{"compound": "HfTiSnPtSe8", "space_group": "No. 10", "method": "optB86b-vdW", "remark": "doubtful: it includes the strain energy of another functional's geometry", "mixing enthalpy with respect to P2/m Hf2SnPtSe8 and P2/m Ti2SnPtSe8 [meV/atom]": -1.059}